Simulation summary

Q: What does r²SCAN give for the (101) facet of BiMg<sub>2</sub>VO<sub>6</sub> [#62] (remark: perhaps lowered by a distortion)?
A: The surface energy per unit area is 0.93 J m-2.

Task: estimate the r2SCAN, from the Fermi surface result for MnRh<sub>5</sub>Zn<sub>6</sub> [#71].
Answer: average Drude plasma frequency 4.18 eV

Task: estimate the r2SCAN+rVV10 result for Sc<sub>2</sub>BiTe [#57].
Answer: minimum site-exchange energy of two unlike atoms -0.02 eV

Q: What does the study of a defect (r2SCAN+rVV10, against HSE06's band edges) give for Fe incorporated on the In sublattice in ordered InSb<sub>0.75</sub>As<sub>0.25</sub> [#215]?
A: The defect formation energy at mid-gap under the most favorable growth conditions is 1.22 eV.

Q: What does r²SCAN give for Pd<sub>7</sub>B<sub>3</sub> [#186]?
A: The total magnetic moment per atom is 0.00 μB/atom.

Task: estimate the r2SCANh result for Ba<sub>8</sub>Ca<sub>7</sub>La<sub>8</sub>Bi<sub>8</sub>ZnO<sub>48</sub> [#12].
Answer: atomic volume 15.2 A^3/atom

Q: What does evGW0 from r2SCAN give for ZnInAlSe4 [I-4]?
A: The evGW0 direct band gap is 3.03 eV.

Q: What does r2SCAN+rVV10 give for rock-salt ScSe?
A: The shear modulus is 47 GPa and the modulus of elasticity in tension is 120 GPa.

Q: What does r²SCAN give for Hf2Ni2Si3 [Cmcm]?
A: The atomic volume is 14.3 A^3/atom.

Task: estimate the r²SCAN result for ZrMn<sub>6</sub>GaGe<sub>5</sub> [#187].
Answer: D<sub>calc</sub> 7.68 g/cm³, energy relative to the most stable decomposition products 27 meV atom⁻¹, E<sub>coh</sub> 3.91 eV/atom and total DOS at the Fermi energy 0.23 per eV per atom

Measurements on RuP2 (Pnnm) find an optical gap of 1.0 eV (298 K, approximate, sintered sample, diffuse reflectance).
Task: estimate the HSE06 result for marcasite-type RuP<sub>2</sub>.
Answer: calculated lowest direct bandgap 1.78 eV and calculated SOC-corrected band gap 1.07 eV

Task: estimate the HSE06 with spin-orbit coupling result for CaLaAlO4 [I4mm].
Answer: calculated E<sub>g</sub> 4.49 eV